First-principles data

tetragonal P4mm PbZr0.5Ti0.5O3(001) ferroelectric capacitor with Al(001) electrodes under short-circuit boundary conditions, 16 cation planes thick, ending in (Zr,Ti)O2 below and PbO above, ordered alloy, fcc Al strained to fit the film, abrupt single-domain model, polarized toward the top interface by PBEsol on r²SCAN+rVV10 geometries (remark: not checked against measurements; an electrode reconstructed; carriers spilled into the film in r2SCAN+rVV10, so barriers and fields reflect a pinned band edge, not the interface) => internal electric field along the film normal (positive along the polarization) 2.7 MV/cm
polar orthorhombic (Pca21) ZrO2 with Ga on 6.25% of the cation sites and compensating vacancies on 1.56% of the O sites, (001) film at -1% biaxial strain, one quasi-random Zr30Ga2O63 cell, uniform polarization reversal with oxygen crossing the cation planes, through Pbcm by r²SCAN (remark: not checked against measurements) => ferroelectric switching barrier 131.8 meV per formula unit, energy of the switched state relative to the initial state, with the dopant sites unchanged 10.5 meV per formula unit, spontaneous polarization P_s (half the switched charge along c) 71.7 μC/cm2
Al(CH3CH(CH2)CH3)* → Al* + CH3CH(CH2)CH3* on Al-terminated Ni2Al3(10-11) by optB88-vdW//rev-vdW-DF2 (remark: this method puts whole depositions too far uphill) => reaction energy for separately adsorbed reactants and products -0.24 eV
short-circuited TiN(111)/Hf0.5Zr0.5O2(001)/TiN(111) capacitor with a polar Pca2_1 film and N-terminated electrodes, 8 cation planes thick, ordered alloy, rock-salt TiN strained to fit the film, abrupt single-domain model, polarization counted from cubic fluorite, with 1/2 O added for each outermost cation at its top interface, at the bottom electrode by PBEsol with a finer k-mesh on r²SCAN+rVV10 geometries (remark: the same calculation in r2SCAN+rVV10 missed its lab check; an electrode reconstructed; includes any change in the interface's bonding) => change in the interfacial barrier E_C − E_F on ferroelectric switching (P away from minus toward the electrode) -2.00 eV
Co (Fm-3m), non-close-packed step running along [11-2] on the (111) surface, no reconstruction, monolayer-high, from the (354) vicinal surface with 9.8 Å wide terraces by RPBE on rescaled PBEsol geometries (remark: such dipoles came out smaller than the few measured ones) => step dipole moment per repeat unit (positive when it reduces the work function) 0.422 D
Ru(0001)-(2×2)-O (hcp hollow, 1/4 ML), band of the antisymmetric C-H stretch of CH3 bonded to In (4 modes per cell) at the reacting site after the step InMe3 → InMe2* + Me*, cell area 1.0 nm² by rev-vdW-DF2 (remark: such values missed their lab check in r2SCAN+rVV10; the product may have lower forms) => intensity-weighted mean harmonic frequency 3054 cm^-1
hexagonal SiC (4H, P6₃mc) with 3.0×10²¹ Tl atoms/cm³ occupying 6.25% of the Si positions, ordered array of neutral impurities on hexagonal (h) sites, 4 nearest-neighbor C, pure host's r2SCAN lattice, local symmetry 3m, spin-orbit coupling neglected by r²SCAN (remark: not checked against measurements; another form is close in energy, and other methods may prefer it; its carriers are neither clearly free nor bound; the conduction band edge is ill-defined) => shift on doping of the fourth-lowest level into which the conduction band edge splits (minority spin) 0.740 eV, spectral weight of the fourth-lowest level into which the conduction band edge splits (minority spin) 10 %
hydroxylated monoclinic ZrO2(-111), with 4.5 bridging OH per nm², Sn atom (bonded to 4 N, and to O of the surface) of intact adsorbed Sn(NMe2)4, coverage 0.75 per nm² by r²SCAN+rVV10 (remark: a bond of the surface opens) => shortest Sn–N bond length 2.06 angstrom, length of the longest tin–nitrogen bond 2.16 angstrom, Sn–O bond length to the surface 2.27 angstrom, height along the surface normal, measured from the adsorbate-free slab's topmost heavy atom 1.8 angstrom
2H-MoSe2, Pb(Mo) center by DD-RSH-CAM (remark: this charge state isn't settled) => d_min(Pb–Se), q = -3 2.69 angstrom, displacement of Pb from the lattice site in charge state -3 0.11 angstrom
α-cristobalite SiO2 (101) with silanol number α_OH = 4.9 nm⁻² (single silanols), C atom (in C12H31GaN3; bonded to 2 H, N and C; C-N 1.49 Å, C-C 1.51 Å; one of 2 alike) of reacted Ga(NEt2)3 (turned into C12H31GaN3 (with H from the slab, on O)), surface coverage 0.61 nm⁻² by HSE06 ΔSCF on r²SCAN+rVV10 geometries (remark: its lab check passed, but had no case like this; other products may be lower) => C 1s BE (vs. E_vac of the adsorbate-free surface, one-point calibration to experiment) 291.82 eV
gas-phase reaction MoCp2 + Si(OOH)(OSiH3)3 → MoH(OOSi(OSiH3)3)Cp2, second reactant: a molecular model of a hydroperoxide; surface modeled: silica by ωB97M-V//ωB97X-D3(BJ) (remark: not checked against measurements) => ΔH_r(T = 298 K) -148.3 kJ/mol, reaction Gibbs free energy (T = 100 °C, p = 1 bar) -59.7 kJ/mol, reaction Gibbs free energy (T = 200 °C, p = 1 bar) -36.0 kJ/mol, reaction Gibbs free energy (T = 300 °C, p = 1 bar) -12.4 kJ/mol, reaction Gibbs free energy (T = 400 °C, p = 1 bar) 11.0 kJ/mol
zircon (O4SiZr), Al(Si)-Y(Zr) associate, charge -1, spin 1/2, about Cs symmetry, nucleus: Y with 8 O at 2.18 to 2.41 Å, part of the defect, 2.3 Å from the atom with the most spin by DD-PBE0 on HSE06 geometries => site spin magnetisation (Voronoi-cell integration) -0.004 electrons
HfO4Zr (Pc), Y(Hf) center, polar orthorhombic phase, Hf and Zr in alternate (001) planes, charge 0, spin 1/2, about C1 symmetry, nucleus: O with 2 Hf at 2.13 to 2.21 Å, 1 Zr at 2.29 Å and 1 O at 2.36 Å, with the most spin by HSE06 (remark: a lower, rearranged state exists; the defect's images may have set the spin's place) => smallest-magnitude principal value of the ¹⁷O hyperfine tensor 42.7 MHz, ¹⁷O A-tensor eigenvalue of intermediate magnitude 44.2 MHz, ¹⁷O A-tensor eigenvalue of largest magnitude -247 MHz, core-polarization contribution to the ¹⁷O isotropic hyperfine coupling constant 83.4 MHz
the reaction Ir(CH2CHCH2)3* + O* → Ir(CH2CHCH2)2(CH2CHCH)* + OH* on Ir(100) by harmonic transition-state theory on r²SCAN+rVV10//rev-vdW-DF2 (remark: the same calculation in rev-vdW-DF2 missed its lab check on barriers; a lower path, on which other bonds change too, may exist) => log₁₀(k_1/s⁻¹), forward step, per site with θ = 1 for each adsorbed reactant, T = 200 °C 11.1, log₁₀(k_1/s⁻¹), forward step, per site with θ = 1 for each adsorbed reactant, T = 300 °C 11.4, log₁₀(k_1/s⁻¹), forward step, per site with θ = 1 for each adsorbed reactant, T = 400 °C 11.7, log10 of the reverse rate constant in s⁻¹ at 300 °C, per site at unit coverages -24.4
reaction [MoO2(C2H3O2)(C2H4O2)(OH)(H2O)](aq) ⇌ [MoO3(C2H3O2)(C2H4O2)]⁻(aq) + H2O + H⁺(aq), ligand, in any protonation state: acetate by DLPNO-CCSD(T)/CBS//B3LYP-D4 plus ωB97M-V/SMD solvation with no outer waters and a literature proton hydration energy (remark: the same calculation in ωB97M-V/SMD missed its lab check; the method's mean absolute error on like measurements is 4.4 log units) => acid dissociation constant (pKa) at 25 °C -0.5
cubic Y2O3 (Ia-3), vacancy of Y, on the Y site with 6 O neighbours at a mean 2.28 Å, net spin 1 μB at charge -2 and 0 μB at charge -3 by r²SCAN (remark: one charge is never the lowest (negative U); the host also self-traps holes; such energies were too low in their lab check) => photon energy of vertical emission on hole capture at charge -3, if radiative 0.45 eV, vertical optical ionization energy, hole to the valence band, initial charge state -2 1.87 eV